DFT results

Formula & Space group & Case & Functional & Remark & Result & experiment \\
\hline
ReMo$_{3}$Se$_{8}$ & Pmm2 & Bi$_\text{Mo}$ defect (site 1 of 3), 1 out of 6 & DFT-r2SCAN & - & DOS near E$_{F}$ (about ±0.4 eV) 0.465 states/eV per atom & - \\
In$_{2}$O$_{3}$ & C2/c & (001) facet, 7.9 Å thick & DFT-PBEsol & - & conduction band minimum below the vacuum level 4.98 eV & In2O3 (Ia-3): electron affinity 4.5 eV \\
Cd$_{3}$Zn$_{3}$Mg$_{2}$O$_{8}$ & Pm & - & WC & - & directionally averaged hole effective mass (harmonic mean) 0.419 m0; mixing enthalpy with respect to Pm MgZn$_{3}$O$_{4}$ and Pm MgCd$_{3}$O$_{4}$ 19.32 meV/atom & - \\
BaCd$_{2}$SbBi & P3m1 & - & DFT-PBE & - & formation energy from the elements -0.48 eV atom⁻¹ & - \\
CoFeB & Fmmm & Co$_\text{Fe}$ (q = 0) defect, 36-atom cell, chemical potentials of the pure elements & DFT-PBEsol & - & E$_{form}$ 0.15 eV & - \\
Mg$_{3}$CdSeTe$_{3}$ & Pmm2 & V$_\text{Cd}$ (q = 0) defect, cell size N$_{atoms}$ = 32 & DFT-PBE & - & theoretical maximum bandgap in the neighbourhood of the Fermi energy 1.047 eV; theoretical gap between the highest occupied and lowest unoccupied levels 1.047 eV & - \\
Al$_{4}$VNbSc$_{2}$Sb$_{4}$ & C222 & - & DFT (LDA) & doubtful: it includes the strain energy of another functional's geometry & mixing enthalpy with respect to F222 ScVAl$_{2}$Sb$_{2}$ and F222 ScNbAl$_{2}$Sb$_{2}$ -0.693 meV/atom & - \\
Ru$_{2}$NbTi & P4/mmm & - & DFT-PBEsol & - & DOS near E$_{F}$ (about ±0.4 eV) 0.818 states/eV per atom & - \\
PtSnS$_{4}$ & - & two-dimensional crystal & DFT-PBEsol & - & IP 6.06 eV & - \\
CuPt-ordered In$_{0.5}$Ga$_{0.5}$P & R3m & Sn$_\text{In}$ defect, 1 out of 7 & DFT (LDA) & - & theoretical maximum bandgap in the neighbourhood of the Fermi energy 0.537 eV; theoretical gap between the highest occupied and lowest unoccupied levels 0.000 eV & undoped In0.5Ga0.5P (CuPt-ordered, R3m): band gap 1.85 eV (298 K, ordered alloy, smallest gap observed) \\
Cd3FeO4 & Fmmm & - & DFT-PBE & not the ground state & DOS near E$_{F}$ (about ±0.4 eV) 0.334 states/eV per atom; spin polarization ratio near the Fermi energy -52.74 %; maximum local spin moment 2.110 μ_B & - \\
orthorhombic LiNO2 & Imm2 & - & DFT-PBEsol & - & average electronic part of the relative permittivity 2.820; isotropically averaged refractive index n(λ → ∞) 1.679 & - \\
ordered HgTe$_{0.25}$S$_{0.75}$ & P-43m & - & DFT (LDA) & doubtful & G$_{H}$ 12.95 GPa; E$_{VRH}$ 36.23 GPa; Poisson's ratio (Hill) 0.399; aggregate compressional wave velocity V$_{P}$ 3.116 km s⁻¹; isotropic aggregate V$_{S}$ 1.279 km s⁻¹; θ$_{D}$^el 143.8 K & - \\
zinc-blende SiC & - & (110) facet, 9.3 Å film with H-terminated surfaces & DFT-r2SCAN & - & conduction band minimum below the vacuum level 2.86 eV & - \\
Mo4AlS8 & I-4m2 & Br substituting for S (3-fold site), 1 in 16 & DFT-PBEsol & - & energy of substitution 0.61 eV & - \\
Ga$_{2}$AlLi$_{3}$S$_{3}$Se$_{3}$ & Cm & (010) facet, 5.5 Å thick & HSE06@PBE & - & theoretical electronic band gap 2.60 eV & - \\
AlGa$_{2}$As$_{3}$ & Imm2 & (100) facet, 4.1 Å thick & rSCAN & - & IP 5.70 eV & - \\
GeSiO4 & Pmn21 & (100) surface, 5.6 Å film & PBE0@PBE & - & theoretical lowest direct bandgap 5.551 eV & - \\
Ga$_{4}$InAs$_{3}$Sb$_{2}$ & Cm & - & MACE-MPA-0 (machine-learned potential) & - & average volume per atom 27.3 A^3/atom & - \\
Sn2SSe3 & P-1 & neutral Se vacancy (site 2 of 3), 24-atom cell & PBE+D3(BJ) & - & average outward relaxation of the first-neighbor shell around the defect 0.031 Å; maximum host-atom displacement 0.625 Å & - \\
FeSe & P4/nmm & sheet, 2 layers & rev-vdW-DF2 & doubtful & DOS near E$_{F}$ (about ±0.2 eV) 0.727 states/eV per atom & - \\
MoTiZr$_{2}$Si$_{8}$ & P2 & - & DFT-r2SCAN & - & theoretical electronic band gap 0.00 eV & - \\
Zr$_{3}$CN & R-3 & - & DFT-PBEsol & - & C33 347.9 GPa; C44 105.4 GPa & - \\
SnRb$_{2}$Br$_{5}$Cl & I4mm & - & PBE+D3 & - & electron effective mass m* 0.44 m0 & - \\